First-principles data

cubic diamond (carbon), H–Be complex (H_i–Be_C), charge 0, spin 1/2, about Cs symmetry, nucleus: C with 1 H at 1.10 Å, 3 C at 1.52 to 1.54 Å and 1 Be at 1.87 Å, 2.75 Å from the atom with the most spin | r2SCAN on HSE06 geometries (remark: probably depends on the cell's size; in a test radical the isotropic part was over 25% off the all-electron value) | ¹³C Fermi contact term a 6.05 MHz | axial component b of the carbon-13 hyperfine tensor (A∥ = a + 2b) 5.08 MHz
amorphous In-Ga-Zn oxide (In:Ga:Zn = 1:3:6), O atom (bonded to 2 In and 2 Zn; 2.78 Å from the defect) at an O vacancy holding two H (charge +2; as one H on metal and a hydroxyl; the missing O was bonded to 3 In and 1 Zn; nearest metals In at 2.2 Å, In at 2.4 Å, Zn at 2.5 Å, In at 3.1 Å and In at 3.2 Å) | LAK on r2SCAN geometries (remark: such values missed their lab check; a learned potential made the glass) | C_Q(¹⁷O) 2.96 MHz
initially bare cubic TaN(100), then modified (added F: 2.6 per nm²), recoil ejection of F from the surface, kick along the outward normal to the F atom, which has 1 F-Ta bond to the surface and is outermost, 0.77 nm² cell at 0 K, one trajectory after a recoil of 6.326 eV | r2SCAN molecular dynamics (remark: the fragment may still share charge with the slab where its flight was stopped) | magnetisation integrated within the F's atomic spheres at t = 6.99 fs 0.00 μB | magnetisation integrated within the F's atomic spheres at t = 15.15 fs 0.00 μB | magnetisation integrated within the F's atomic spheres at t = 23.18 fs 0.01 μB | magnetisation integrated within the F's atomic spheres at t = 34.36 fs 0.26 μB | magnetisation integrated within the F's atomic spheres at t = 46.91 fs 0.36 μB
amorphous GaZnO_x (Ga/Zn = 2/1), Ga atom (bonded to 4 O; 3.68 Å from the defect) at an O vacancy (charge +2; the missing O was bonded to 3 Ga; nearest metals Ga at 2.5 Å, Ga at 3.3 Å, Zn at 3.3 Å, Zn at 3.4 Å and Ga at 3.5 Å) | r²SCAN (remark: such values missed their lab check; a learned potential made the glass; includes a lasting rearrangement of the glass; the sign means little, as η is near 1) | ⁷¹Ga quadrupole coupling constant (C_Q) 19.7 MHz | η (EFG) 0.90
amorphous InZnO_x (In/Zn = 2/1), In atom (with a share of the trapped electrons; neighbours O at 2.13, 2.17, 2.19 and 2.33 Å; nearest metal In at 2.98 Å; 3.35 Å from the defect) at interstitial H (charge -1; as a hydroxyl; nearest metals In at 2.4 Å, In at 2.5 Å, Zn at 2.6 Å, In at 2.7 Å and In at 2.8 Å) | r²SCAN (remark: such values missed their lab check, which had only other elements; a learned potential made the glass; it may ionize in a larger cell; metals trap two of the electrons, and in HSE06 such forms are almost never as stable as charge +1; includes a lasting rearrangement of the glass) | ¹¹⁵In NQCC (C_Q) -151 MHz | η (EFG) 0.77
aqueous cleavage of the Si-O bond of Si(OH)3-OAs(OH)2 (a cluster model of arsenic-doped oxide) by water (helped by NH3), 3 further explicit waters, etchant at 1 mol/L, associative path | r2SCAN-D4/SMD//B3LYP-D4 (remark: this method missed its lab check; the change with temperature is unreliable) | log10(k_Eyring/s⁻¹) per bond at 80 °C with 1 mol/L etchant 4.6
clean anatase TiO2(001), etch step CF4(g) → CF3 (on 1 O and 1 Ti) + F (on 1 Ti), with the surface's Ti-O parted (CF4 breaking its C-F bond), 1.28 nm² cell | rev-vdW-DF2//r2SCAN+rVV10 (remark: not checked against measurements; a higher saddle may lie on the way; the saddle covers only a later part of the step; the surface is metastable, as it has a lower form) | activation barrier relative to the adsorbed state 1.55 eV | ΔETS (relative to the separated reactants) 1.41 eV | maximum energy climb along the reaction path, from any state to a later one 1.55 eV
Ni2Si (dinickel silicide) [Pnma], migration of the Ti interstitial, axes b < a < c | PBEsol on r2SCAN geometries (remark: not checked against measurements; the whole cell distorts, so it may depend on the cell's size) | Em along [010] 1.32 eV | migration barrier in all three dimensions 1.81 eV | solution energy at the highest saddle point, relative to bulk Ti 4.39 eV
AlN(10-10), with one OH on each top Al and one H on each top N, recoil ejection of NH from the surface, kick along the outward normal to the group NH as a whole, which has 3 N-Al bonds to the surface and whose N lies 2.25 Å below the highest atom, 0.93 nm² cell at 0 K | r²SCAN | mean length of its N-Al bonds to the surface before the kick 1.89 Å | N-H bond distance internal to the group, pre-kick 1.03 Å | Q_Bader(group) before recoil -1.60 e | q_Bader of the kicked N (before the kick) -2.07 e | avg. Bader charge (bonded Al neighbors, pre-kick) 2.41 e
α-alumina, vacancy–Ca complex (V_O–Ca_Al), charge +2, spin 1/2, about C1 symmetry, nucleus: Al with 6 O at 1.83 to 1.97 Å, 1.89 Å from the atom with the most spin | r2SCAN on HSE06 geometries | ²⁷Al nuclear quadrupole coupling constant (NQCC) -1.95 MHz | Voronoi atomic spin population ρ -0.007 electrons
amorphous InGaO_x (In/Ga = 1/5), O atom (neighbours Ga at 1.83 Å (which has 5 O), Ga at 1.96 Å (5 O), In at 2.13 Å (6 O)), defect-free, quenched sample 7, 1 eV broadening, energy scale calibrated to ZnO's measured peak | LAK with a full core hole on r2SCAN geometries (remark: not checked against measurements; a learned potential made the glass) | O K-edge absorption cross section at the 1st of 2 peaks 1.17 Mb | O K-edge absorption cross section at the 2nd of 2 peaks 0.68 Mb
clean monoclinic HfO2(001) slab, surface Hf atom (bonded to 6 O, and to O of the adsorbate; 1.2 Å below the adsorbate-free surface's top heavy atom) beside intact adsorbed RuO4, coverage 0.95 per nm² | HSE06 ΔSCF on r2SCAN+rVV10 geometries (remark: its lab check passed, but had no case like this; the surface is metastable, as it has a lower form; its calibration, in a metal, may not carry over; a bond of the surface opens; less sure for a transition metal in a compound) | Hf 4f7/2 core-level binding energy (CLBE, from the surface's pre-adsorption vacuum level, aligned to one measured peak) 21.98 eV
bare Cu(111) slab, C atom (in C10H10La; bonded to H, 2 C and La; one of 10 alike) of reacted LaCp3 (split into C10H10La (on Cu) and C5H5 (on Cu)), coverage 1.14 per nm² | r2SCAN ΔSCF on r2SCAN+rVV10 geometries (remark: not checked against measurements; other products may be lower; a charge-transfer final state, so the main line may lie higher) | core-level C 1s binding-energy shift (relative to C bonded to H, 2 C and La in gaseous LaCp3, after adding the adsorbate-free surface's work function) -0.14 eV | final-state (screening) part of the C 1s shift (relative to C bonded to H, 2 C and La in gaseous LaCp3, after adding the adsorbate-free surface's work function) -1.51 eV
α-cristobalite SiO2(101) with 4.9 single silanols per nm², band of the O-H stretch of weakly hydrogen-bonded OH bonded to Si (the higher in wavenumber of 2 such; one mode per cell) at the reacting site after the step La-O-H* + HfCl4 → La-O-HfCl3* + HCl (earlier: LaCp3 binds at O-H and loses Cp as CpH, then H2O replaces the grafted group's Cp with OH, releasing CpH (twice)), 1.6 nm² cell | r2SCAN+rVV10 (remark: such values missed their lab check in r2SCAN+rVV10; the product may have lower forms; rough for a hydrogen-bonded group) | 0→1 transition wavenumber (Morse oscillator estimate) 3533 1/cm
amorphous GaZnO_x (Ga/Zn = 1/1), O atom (bonded to 2 Ga and 1 Zn; 3.10 Å from the defect) at an O vacancy holding one H (charge +1; as H on metal; the missing O was bonded to 1 Ga and 2 Zn; nearest metals Zn at 2.0 Å, Ga at 2.1 Å, Zn at 2.3 Å, Ga at 2.9 Å and Ga at 3.2 Å) | HSE06 on r2SCAN geometries (remark: such values missed their lab check; a learned potential made the glass) | C_Q(¹⁷O) 5.54 MHz
splitting of surface-bound CH3CH(CH3)OH into surface-bound CH3CH(CH2)OH and H on the molybdenum (110) surface already carrying 2.3 ethylcyclopentadienyl ligands per square nanometer, 1.75 nm² cell | rev-vdW-DF2 (remark: this method missed its lab check on clean surfaces' barriers; the clean surface's cell may differ in width) | transition-state destabilization relative to the clean surface, both energies referenced to the gas (positive = less stable) 0.71 eV
InGaZnO4 (amorphous, low density, 5.24 g/cm³), Ga atom (neighbours O at 1.84, 1.84 and 1.89 Å; nearest metal Zn at 2.83 Å; 1.85 Å from the defect) with the most spin in its sphere at an O vacancy holding one H (charge 0; as H on metal; the missing O was bonded to 2 In, 1 Ga and 1 Zn; nearest metals Zn at 1.7 Å, Ga at 1.9 Å, In at 2.3 Å, In at 2.6 Å and In at 3.9 Å) | HSE06 on r2SCAN geometries (remark: a learned potential made the glass; this form is never the stable one in HSE06) | s-channel spin population in the atom's projector augmented-wave sphere 0.087 electrons | p spin population ρp inside the atom's PAW sphere 0.095 electrons | net spin of d character in the atom's projector augmented-wave sphere 0.010 electrons
fluorite calcium fluoride, migration of the Sn interstitial, path: the lowest for long-range travel, charge +2 | r²SCAN (remark: depends on the cell's size; a rival form or path lies close; not checked against measurements) | migration volume (positive if pressure raises the barrier) 5.4 Å³ | rate of change of the diffusion barrier with equibiaxial tensile strain in the (001) plane -44 meV/% | lowest (signed) strain coefficient of the migration energy among orientations, under uniaxial tension along [110] -61 meV/% | maximum strain derivative of the migration barrier over orientations, uniaxial stress along [110] (tensile strain positive) 38 meV/%
GaN (10-10) surface, bare before adsorption, with 8.1 × 10¹⁴ F atoms/cm² adsorbed, reaction F(g) → F(surface), 0.99 nm² cell | RPBE//r2SCAN+rVV10 (remark: not checked against measurements; a rebuilt layer, which a real surface needn't reach) | cumulative average reaction energy up to this coverage, starting from zero -4.19 eV
amorphous GaZnO_x (Ga/Zn = 1/5), O atom (bonded to 2 Ga and 1 Zn; 2.77 Å from the defect) (the higher in coupling of 2 such) at an O vacancy holding two H (charge 0; as two H on metals; the missing O was bonded to 1 Ga and 3 Zn; nearest metals Zn at 1.6 Å, Ga at 2.0 Å, Zn at 2.2 Å, Zn at 2.3 Å and Ga at 3.3 Å) | LAK on r2SCAN geometries (remark: such values missed their lab check; a learned potential made the glass) | C_Q(¹⁷O) 4.81 MHz
adsorbate-free Ir(111) surface, ordered monolayer of the carboxylic acid C12H25NO2 (R-COOH → RCOO* + ½ H2, R = 11-aminoundecyl), 5.24 molecules per nm², 1 per cell | optB88-vdW on rev-vdW-DF2 geometries (remark: not checked against measurements; noisy by about 0.05 eV) | work function of the bare surface 5.77 eV
H-terminated 4H-SiC(0001) (one H per surface Si atom), band of the Si-H stretch of SiH bonded to three C (4 modes per cell) at the reacting site after the step Si-H* + Hf(NMe2)4 → Si-Hf(NMe2)3* + HNMe2, 1.0 nm² cell | r2SCAN+rVV10 (remark: not checked against measurements; the product may have lower forms) | IR intensity per cell with the field normal to the surface 86 km/mol
H3O⁺-assisted cleavage of the Ti–N bond in TiF3-NHTi(OH)3 (a model cluster for the oxidized titanium nitride surface) by HF in water, 3 further explicit waters, etchant at 1 mol/L, its parts already together, a path on which the metal first binds the new group | LC-ωPBE-D3(BJ)/SMD//B3LYP-D4 (remark: this method missed its lab check; the change with temperature is unreliable; the metal has fewer neighbors than in many solids, so may react far more easily than its film; the metal may hold too few waters; ωB97M-V's barriers on metals are below measured ones; forms with a further bridge, which can be much lower, were left out) | log₁₀(k_TST/s⁻¹) per bond (80 °C, [preassociated etchant] = 1 M) 5.4
gas-phase ligand-exchange reaction WHCl5 + BH3 → WH2Cl4 + BH2Cl | PW6B95-D3(BJ)//ωB97X-D3(BJ) (ωB97X-V for some structures) (remark: not checked against measurements) | enthalpy of the singlet transition state for step 2 of 2 relative to the separated reactants at 298 K -69.0 kJ mol⁻¹